Calculated properties

When VO2 (monoclinic, P21/c) is measured, the formation enthalpy is -718 kJ/mol (298 K). We ran TPSS on VO2 (Pa-3) (remark: doubtful: it includes the strain energy of another functional's geometry) and found that its formation energy is -2.16 eV per atom. When FeCoPtNi (Pmmm) is calculated with vdW-DF (remark: doubtful: it includes the strain energy of another functional's geometry), the formation energy is -0.09 eV per atom. When cubic Pb2ScNbO6 (Fm-3m) is calculated with WC (remark: doubtful: it includes the strain energy of another functional's geometry), the formation energy is -2.40 eV per atom. We ran LDA on LiTaIrAl (F-43m) and found that its formation energy is -0.70 eV per atom. When Au5Bi (P2/m) is calculated with HSE06 (remark: doubtful: it relaxed to a cell whose proportions differ from the given one's by over 8%), the formation energy is 0.06 eV per atom. When Hf2LaNaO6 (R3) is calculated with SevenNet-0+D3(BJ) (machine-learned potential), the formation energy is -3.39 eV per atom. We ran HSE06 on BrFe2I5 (Cm) (remark: doubtful: it includes the strain energy of another functional's geometry) and found that its formation energy is -0.56 eV per atom. When In2KOP2Rb (I4mm) is calculated with r2SCAN, the formation energy is -0.67 eV per atom. We ran PET-OMat-S (machine-learned potential) on Fe3Pt4Si (I4/mmm) and found that its formation energy is -0.28 eV per atom. We ran HSE06 on C3In5N (P6_3mc) (remark: doubtful: it includes the strain energy of another functional's geometry) and found that its formation energy is 0.78 eV per atom. We ran MS0 on AgCuHgSe4Sn (Aem2) (remark: doubtful: it includes the strain energy of another functional's geometry) and found that its formation energy is -0.18 eV per atom. We ran r2SCAN on CuGa2Sc6 (P-62m) and found that its formation energy is -0.39 eV per atom. We ran PBEsol on AlHO5Se (C2/c) and found that its formation energy is -1.53 eV per atom. We ran MACE-MPA-0 (machine-learned potential) on Ge2LuNi2 (I4/mmm) and found that its formation energy is -0.65 eV per atom. When Li2PbO3 (lithium metaplumbate) (Cmc2_1) is calculated with PBEsol, the formation energy is -1.46 eV per atom. When Ac2Br2SeTe (P-3m1) is calculated with SevenNet-l3i5 (machine-learned potential), the formation energy is -1.77 eV per atom. We ran r²SCAN+rVV10 on Cu3NiTa12 (I4/mmm) and found that its formation energy is 0.07 eV per atom. We ran RPA@r²SCAN on MgS2Sc (R-3m) and found that its formation energy is -1.88 eV per atom. We ran r²SCAN-L on WIr2Ga (P4/mmm) and found that its formation energy is -0.36 eV per atom. We ran r2SCAN on Nb6Pt7 (R-3m) and found that its formation energy is -0.50 eV per atom. We ran revTPSS on YAl2GaN4 (Cmmm) and found that its formation energy is -0.90 eV per atom. We ran rev-vdW-DF2 on Al2Pd3Sn3 (R-3m) (remark: doubtful: it includes the strain energy of another functional's geometry) and found that its formation energy is -0.10 eV per atom. We ran TPSS on Hg2Zn6S7Se (P3m1) (remark: doubtful: it includes the strain energy of another functional's geometry) and found that its formation energy is -0.57 eV per atom. We ran PBEsol on Ir5W (Amm2) and found that its formation energy is -0.17 eV per atom. When Sc2Ti2PSb (I4mm) is calculated with vdW-DF3-opt2 (remark: doubtful: it includes the strain energy of another functional's geometry), the formation energy is -0.92 eV per atom. When Ag6CoNi (Cmmm) is calculated with PBEsol, the formation energy is 0.25 eV per atom. We ran PET-MAD-S 1.6+D3(BJ) (machine-learned potential) on Hf2Pt2S3Se5 (P3m1) and found that its formation energy is -1.09 eV per atom. We ran r²SCAN+D4 on C8H6N2O2Te4 (P-1) (remark: doubtful: it includes the strain energy of another functional's geometry) and found that its formation energy is 0.00 eV per atom. We ran PBEsol on Co2NiPdPt2 (P4mm) and found that its formation energy is -0.04 eV per atom. We ran PBEsol on AgScZn2 (Fm-3m) and found that its formation energy is -0.31 eV per atom. When Au6BiSn (Pmm2) is calculated with PET-MAD-S 1.6 (machine-learned potential) (remark: doubtful: it relaxed to a cell whose proportions differ from the given one's by over 8%), the formation energy is 0.03 eV per atom. We ran mBEEF on As4Ir4SeTe3 (R3) (remark: doubtful: it includes the strain energy of another functional's geometry) and found that its formation energy is -0.50 eV per atom.